DFT results

When tris(N,N'-diisopropylformamidinato)indium adsorbed on α-cristobalite SiO2(101) with 4.9 single silanols per nm² (coverage 0.61 per nm², intact) is calculated with r2SCAN+rVV10, the shortest O-H···N hydrogen bond length, from surface H to acceptor N is 1.71 Å, the largest change in In–N bond distance upon adsorption is 0.052 Å and the largest change in C–N bond distance upon adsorption is 0.025 Å.